BaGaSi (barium gallium silicide) (space group P-6m2); r2SCAN+rVV10; heat of formation: -0.57 eV atom⁻¹
Na2CoS2 (sodium cobalt sulfide) (space group Ibam); r²SCAN; heat of formation: -0.98 eV atom⁻¹
Sr2BeN2 (strontium beryllium nitride) (space group I4/mmm), temperature: 300, bands: hse06, carriers: holes, doping: 19; AMSET without the carriers' screening of phonons (r2SCAN's bands fitted to HSE06's, with spin-orbit coupling); Fröhlich scattering fraction for holes in the impurity-free crystal at room temperature: 94 %; Fröhlich scattering rate for holes in the pristine material at room temperature: 96.1 per ps; p-type conductivity at p = 10¹⁹ cm⁻³ and 300 K (AMSET): 20 S/cm; S (AMSET, p = 10¹⁹ cm⁻³, T = 300 K): 313 μV/K
Li4SeBr2 (space group R3m); r2SCAN+D4; density ρ: 2.93 g/cm³; signed distance to the hull of all other phases (positive above): 42 meV/atom
MgAlSi (magnesium aluminum silicide) (space group Pnma); r²SCAN; density ρ: 2.52 g/cm³; signed distance to the hull of all other phases (positive above): 76 meV/atom; atomization energy per atom: 3.35 eV atom⁻¹; DOS at the Fermi level: 0.24 per eV per atom
P-Cu2WS4; r2SCAN+rVV10; heat of formation: -0.51 eV atom⁻¹
SrSiN2 (space group I-42d); r2SCAN+rVV10; heat of formation: -1.41 eV atom⁻¹
Be2Os(CN)6 (space group P1); r2SCAN+rVV10; heat of formation: -0.11 eV atom⁻¹
Ba2PbO3 (barium lead oxide) (space group P-1); HSE06; calculated smallest direct band-gap energy E_g,dir: 2.99 eV
Li3TaS4 (lithium tantalum sulfide) (space group Pmmm); PBE; total magnetic moment per atom: 0.00 μB per atom
K6BaP8O20 (space group P-1); r2SCAN+rVV10; cell volume per atom: 17.2 Å^3/atom
Li2HgCl2 (lithium mercury chloride) (space group I4/mmm); r2SCAN+rVV10; cell volume per atom: 20.7 Å^3/atom
Cs2KSc3Hf2S10 (space group C2/m); r2SCAN, of the electrons alone, at long wavelengths; optical birefringence: 0.500; optical refractive index: 2.263
K2ZnCH6 (space group Pnma); r²SCAN; maximum zone-center phonon frequency without the nonanalytic correction: 3050 cm-1; scattering efficiency S of the strongest band at Raman shifts from 700 to 1400 cm⁻¹: 19.8 10⁻⁹ per cm and steradian; total Raman dS/dΩ (non-LO modes, 700–1400 cm⁻¹): 100.8 10⁻⁹ per cm and steradian; area of the dominant Raman band in the 700–1400 cm⁻¹ window normalised to the whole-spectrum area: 3 %
CaSnS3 (calcium tin sulfide) (space group R-3); HSE06; calculated smallest direct band-gap energy E_g,dir: 2.85 eV [lab value: CaSnS3 (orthorhombic, Pnma): band gap 1.72 eV (film)]
NaLi2BiO4 (sodium lithium bismuth oxide) (space group Cmmm); PBEsol; total magnetic moment per atom: 0.00 μB per atom
Cs2SiCl6 (space group Fm-3m); r²SCAN; calculated band-gap energy: 3.84 eV
intermetallic SrCu2Au3 (space group P6/mmm); PBEsol; cell volume per atom: 18.6 Å^3/atom
ThSiTe (space group Cmmm); r2SCAN+rVV10; calculated band-gap energy: 0.00 eV
intermetallic Cu5ZnAl3 (space group P-62m); PBE; cell volume per atom: 13.2 Å^3/atom
monoclinic WO3 (space group P2_1/c); r²SCAN; total magnetic moment per atom: 0.00 μB per atom
YAg2ScF12 (space group P-1); r2SCAN+rVV10; cell volume per atom: 13.9 Å^3/atom
inverse perovskite LiSrH3; r2SCAN+rVV10; cell volume per atom: 10.8 Å^3/atom
Cs3AuO (cesium gold oxide) (space group P6_3/mmc); r²SCAN; heat of formation: -0.85 eV atom⁻¹